DFT results

At the DFT (PBE) level, TiLuB2O6 [R-3] shows a density of 5.411 g/cm³, a mean distance to the nearest neighbour of 1.543 Å, a lattice constant a of 4.814 Å, a lattice constant c of 15.62 Å, a mean distance from Lu to its 6 nearest neighbours of 2.238 Å and a mean distance from Ti to its 6 nearest neighbours of 2.084 Å. At the PBE+D3(BJ) level, ordered TaSe1.5S0.5 [P3m1] shows a density of 8.565 g/cm³, a mean distance to the nearest neighbour of 2.553 Å, a lattice constant a of 3.410 Å, a lattice constant c of 12.15 Å, a mean distance from Se to its 3 nearest neighbours of 2.593 Å and a mean distance from S to its 3 nearest neighbours of 2.474 Å. At the r2SCAN meta-GGA level, AcLa [P4/mmm] shows a density of 7.339 g/cm³, a mean distance to the nearest neighbour of 3.851 Å, a mean distance from Ac to its 12 nearest neighbours of 3.885 Å and a mean distance from La to its 12 nearest neighbours of 3.885 Å. According to DFT (PBEsol), Sn4S5TeSe2 [Cm] has a density of 5.076 g/cm³, a mean distance to the nearest neighbour of 2.628 Å, a lattice constant a of 12.75 Å, a lattice constant b of 7.685 Å, a lattice constant c of 7.404 Å and a β of the conventional cell of 123.9 °. According to DFT (PBEsol), GeSe2 [P3121] has a density of 4.885 g/cm³, a mean distance to the nearest neighbour of 2.389 Å, a lattice constant a of 6.072 Å, a lattice constant c of 7.365 Å and a mean distance from Ge to its 4 nearest neighbours of 2.392 Å. In experiments on GeSe2 (layered, α-GeS2 type, P21/c), the density is 4.39 g/cm³. According to DFT (PBE), AlGaSbAs [Pm] has a density of 4.555 g/cm³, a mean distance to the nearest neighbour of 2.558 Å, a lattice constant a of 7.321 Å, a lattice constant b of 4.231 Å, a lattice constant c of 7.322 Å and a β of the conventional cell of 109.4 °. At the DFT (PBEsol) level, Li4Fe4P2SbAs [I4mm] shows a density of 4.914 g/cm³, a mean distance to the nearest neighbour of 2.399 Å, a lattice constant a of 5.315 Å, a lattice constant c of 12.20 Å, a mean distance from As to its 4 nearest neighbours of 2.331 Å and a mean distance from Sb to its 4 nearest neighbours of 2.475 Å. According to DFT (PBEsol), In2AlN3 [Cmc21] has a density of 6.100 g/cm³, a mean distance to the nearest neighbour of 1.981 Å, a lattice constant a of 10.19 Å, a lattice constant b of 5.863 Å, a lattice constant c of 5.445 Å and a mean distance from Al to its 4 nearest neighbours of 1.899 Å. According to DFT (PBEsol), CdTe has a density of 5.825 g/cm³, a mean distance to the nearest neighbour of 2.811 Å and a mean distance from Cd to its 4 nearest neighbours of 2.811 Å. In experiments on it, the density is 5.86 g/cm³ (300 K). According to DFT (PBE), Si2GeC [P-4m2] has a density of 3.812 g/cm³, a mean distance to the nearest neighbour of 2.084 Å, a mean distance from Ge to its 4 nearest neighbours of 2.322 Å and a mean distance from C to its 4 nearest neighbours of 2.004 Å. According to DFT (PBEsol), TaV4WC6 [P-6] has a density of 9.136 g/cm³, a mean distance to the nearest neighbour of 2.127 Å, a lattice constant a of 4.967 Å, a lattice constant c of 5.450 Å, a mean distance from W to its 6 nearest neighbours of 2.127 Å and a mean distance from Ta to its 6 nearest neighbours of 2.184 Å. According to PBE+D3(BJ), ordered Sn0.75Ge0.25S2 [I-42m] has a density of 3.853 g/cm³, a mean distance to the nearest neighbour of 2.354 Å, a lattice constant a of 5.227 Å, a lattice constant c of 21.62 Å, a mean distance from Ge to its 4 nearest neighbours of 2.258 Å and a mean distance from Sn to its 4 nearest neighbours of 2.428 Å. According to DFT (PBEsol), PbZrO4 [I41/amd] has a density of 7.315 g/cm³, a mean distance to the nearest neighbour of 2.067 Å, a lattice constant a of 6.828 Å, a lattice constant c of 7.059 Å and a mean distance from Pb to its 4 nearest neighbours of 2.054 Å. According to DFT (PBEsol), In4PN3 [P-43m] has a density of 6.245 g/cm³, a mean distance to the nearest neighbour of 2.233 Å, a lattice constant a of 5.211 Å, a mean distance from P to its 4 nearest neighbours of 2.430 Å and a mean distance from N to its 4 nearest neighbours of 2.205 Å. At the DFT (PBEsol) level, NbZrSr2O6 [Fm-3m] shows a density of 5.608 g/cm³, a mean distance to the nearest neighbour of 2.182 Å, a lattice constant a of 8.140 Å, a mean distance from Nb to its 6 nearest neighbours of 1.998 Å and a mean distance from Zr to its 6 nearest neighbours of 2.071 Å. At the DFT (PBEsol) level, Hf3ZrGe4Si4 [C222] shows a density of 8.601 g/cm³, a mean distance to the nearest neighbour of 2.663 Å, a lattice constant a of 8.689 Å, a lattice constant b of 8.986 Å, a lattice constant c of 5.091 Å and a mean distance from Zr to its 10 nearest neighbours of 2.837 Å. According to DFT (PBE), GaYO3 [R-3c] has a density of 6.038 g/cm³, a mean distance to the nearest neighbour of 2.039 Å, a lattice constant a of 5.492 Å, a lattice constant c of 13.05 Å and a mean distance from Y to its 3 nearest neighbours of 2.217 Å. At the DFT (PBEsol) level, NbBiAg2O6 [R3] shows a density of 7.492 g/cm³, a mean distance to the nearest neighbour of 2.076 Å, a lattice constant a of 5.492 Å, a lattice constant c of 15.62 Å and a mean distance from Ag to its 3 nearest neighbours of 2.247 Å. According to DFT (PBEsol), Ga5Sb2P2As [Pm] has a density of 5.096 g/cm³, a mean distance to the nearest neighbour of 2.445 Å, a lattice constant a of 7.043 Å, a lattice constant b of 4.077 Å, a lattice constant c of 16.71 Å and a β of the conventional cell of 98.13 °. At the r2SCAN meta-GGA level, ordered Sn0.375Si0.5Ge0.125 [Cm] shows a density of 4.388 g/cm³, a mean distance to the nearest neighbour of 2.486 Å, a lattice constant a of 15.56 Å, a lattice constant b of 4.118 Å, a lattice constant c of 7.192 Å and a β of the conventional cell of 117.3 °. At the DFT (PBEsol) level, CdZnGe2P4 [I-4] shows a density of 4.426 g/cm³, a mean distance to the nearest neighbour of 2.363 Å, a lattice constant a of 5.566 Å, a lattice constant c of 10.83 Å, a mean distance from Cd to its 4 nearest neighbours of 2.506 Å and a mean distance from Zn to its 4 nearest neighbours of 2.370 Å. According to r2SCAN meta-GGA, W [Im-3m] (remark: doubtful) has a density of 19.11 g/cm³. In the lab, it shows a density of 19.3 g/cm³ (cubic). At the DFT (PBE) level, Ga3LiNa2S3Se3 [P31m] shows a density of 4.104 g/cm³, a mean distance to the nearest neighbour of 2.611 Å, a lattice constant a of 6.430 Å, a lattice constant c of 6.725 Å, a mean distance from Li to its 8 nearest neighbours of 3.002 Å and a mean distance from Na to its 8 nearest neighbours of 3.017 Å. According to DFT (PBEsol), Al8P6SbAs [R3m] has a density of 2.856 g/cm³, a mean distance to the nearest neighbour of 2.386 Å, a lattice constant a of 3.951 Å, a lattice constant c of 77.22 Å, a mean distance from As to its 4 nearest neighbours of 2.438 Å and a mean distance from Sb to its 4 nearest neighbours of 2.588 Å. At the r2SCAN meta-GGA level, Na3BSeS2 [C2/c] shows a density of 2.450 g/cm³, a mean distance to the nearest neighbour of 2.271 Å, a lattice constant a of 11.91 Å, a lattice constant b of 6.771 Å, a lattice constant c of 8.480 Å and a β of the conventional cell of 118.0 °. According to DFT (PBEsol), Al4ZnMgO8 [F-43m] has a density of 4.062 g/cm³, a mean distance to the nearest neighbour of 1.924 Å, a lattice constant a of 8.105 Å, a mean distance from Mg to its 4 nearest neighbours of 1.945 Å and a mean distance from Zn to its 4 nearest neighbours of 1.950 Å. According to r2SCAN meta-GGA, YSc3B8 [P6/mmm] has a density of 4.036 g/cm³, a mean distance to the nearest neighbour of 2.059 Å, a lattice constant a of 6.376 Å, a lattice constant c of 3.626 Å, a mean distance from Sc to its 12 nearest neighbours of 2.574 Å and a mean distance from Y to its 12 nearest neighbours of 2.614 Å. At the r2SCAN meta-GGA level, Cu5CoS8 [R-3m] shows a density of 4.678 g/cm³, a mean distance to the nearest neighbour of 2.258 Å, a lattice constant a of 6.809 Å, a lattice constant c of 16.80 Å, a mean distance from Co to its 4 nearest neighbours of 2.255 Å and a mean distance from Cu to its 4 nearest neighbours of 2.305 Å. At the DFT (PBE) level, InTlF6 [R-3] shows a density of 5.341 g/cm³, a mean distance to the nearest neighbour of 2.112 Å, a lattice constant c of 14.93 Å, a mean distance from In to its 6 nearest neighbours of 2.100 Å and a mean distance from Tl to its 6 nearest neighbours of 2.197 Å. According to r2SCAN meta-GGA, Nb4Ta2CN2 [C2] has a density of 10.50 g/cm³, a mean distance to the nearest neighbour of 2.165 Å, a lattice constant a of 5.331 Å, a lattice constant b of 9.253 Å, a lattice constant c of 4.960 Å and a β of the conventional cell of 90.09 °. At the DFT (PBEsol) level, Y2PBr2Cl [P4/mmm] shows a density of 4.050 g/cm³, a mean distance to the nearest neighbour of 2.746 Å, a lattice constant a of 5.477 Å, a lattice constant c of 5.522 Å, a mean distance from Cl to its 2 nearest neighbours of 2.739 Å and a mean distance from Br to its 2 nearest neighbours of 2.761 Å. At the DFT (PBE) level, Sr2LiNaH6 [Fm-3m] shows a density of 2.834 g/cm³, a mean distance to the nearest neighbour of 2.080 Å and a mean distance from Sr to its 12 nearest neighbours of 2.799 Å.